With PET-OMat-S (machine-learned potential), we obtain for RuO2 [P42/mnm] (-2.25% biaxial strain in the (001) plane) a wavenumber of the lowest-lying optical phonon at the Brillouin zone centre (negative if imaginary) of 194.8 1/cm.
Calculations on Cu6In2N [Fm-3m, cubic] with PET-OMat-S (machine-learned potential) yield a wavenumber of the lowest-lying optical phonon at the Brillouin zone centre (negative if imaginary) of 50.24 1/cm.
With DFT (PBEsol), we obtain for Ta2V [P4/nmm, tetragonal] (keeping the Ta2Mo lattice) a wavenumber of the lowest-lying optical phonon at the Brillouin zone centre (negative if imaginary) of 51.88 1/cm.
With DFT (PBEsol), we obtain for ordered Ta3ZnAl0.5In1.5 [I4mm, tetragonal] a wavenumber of the lowest-lying optical phonon at the Brillouin zone centre (negative if imaginary) of 57.34 1/cm.
With PET-OMat-S (machine-learned potential), we obtain for CdCN2 [I-4m2] a wavenumber of the lowest-lying optical phonon at the Brillouin zone centre (negative if imaginary) of 120.0 1/cm.
With DFT (PBEsol), we obtain for Ta2MoNi [P4/mmm, tetragonal] a wavenumber of the lowest-lying optical phonon at the Brillouin zone centre (negative if imaginary) of 98.27 1/cm.
With DFT (PBEsol), we obtain for ZnSiAs2 [R3m, rhombohedral] (ε_biax = -2% in the (11-20) plane) a wavenumber of the lowest-lying optical phonon at the Brillouin zone centre (negative if imaginary) of 55.67 1/cm.
Calculations on BeCd4S5 [I-4m2, tetragonal] with r2SCAN meta-GGA yield a wavenumber of the lowest-lying optical phonon at the Brillouin zone centre (negative if imaginary) of 40.00 1/cm, a direction-averaged optical dielectric constant of 5.432 and a n_avg (long-wavelength limit, mean over directions) of 2.331.
With DFT (PBEsol), we obtain for TiSi [P63/mmc, hexagonal] a wavenumber of the lowest-lying optical phonon at the Brillouin zone centre (negative if imaginary) of 176.2 1/cm.
With r2SCAN meta-GGA, we obtain for Rh2CuGa [Fm-3m, cubic] a wavenumber of the lowest-lying optical phonon at the Brillouin zone centre (negative if imaginary) of 176.0 1/cm.
With HSE06+D3, we obtain for YHTeSe [Pm, monoclinic] a wavenumber of the lowest-lying optical phonon at the Brillouin zone centre (negative if imaginary) of 36.31 1/cm.
Calculations on CsCdTlCl6 [P312, trigonal] (ε_biax = +1.5% in the (0001) plane) with DFT (PBEsol) yield a wavenumber of the lowest-lying optical phonon at the Brillouin zone centre (negative if imaginary) of 39.49 1/cm, a direction-averaged optical dielectric constant of 2.991 and a n_avg (long-wavelength limit, mean over directions) of 1.729.
Calculations on Sr2CrSbO6 [C2/m, monoclinic] with r2SCAN meta-GGA yield a wavenumber of the lowest-lying optical phonon at the Brillouin zone centre (negative if imaginary) of 53.78 1/cm.
With HSE12, we obtain for CaMg5As4 [P-3m1, trigonal] (-4.5% biaxial (10-10) strain at constant perpendicular cell length) a wavenumber of the lowest-lying optical phonon at the Brillouin zone centre (negative if imaginary) of 77.35 1/cm.
With MACE-MPA-0 (machine-learned potential), we obtain for HfTiAg [P4/nmm, tetragonal] a wavenumber of the lowest-lying optical phonon at the Brillouin zone centre (negative if imaginary) of 65.78 1/cm.
With DFT (PBEsol), we obtain for TaRh [P4/mmm, tetragonal] a wavenumber of the lowest-lying optical phonon at the Brillouin zone centre (negative if imaginary) of 139.1 1/cm, a phonon-limited basal-plane resistivity at 300 K of 13.18 μΩ-cm, a phonon resistivity ρ_ph parallel to c at T = 300 K of 11.55 μΩ-cm, an EPC constant λ of 0.657 and a mean free path l_e of conduction electrons at 300 K of 6.131 nm.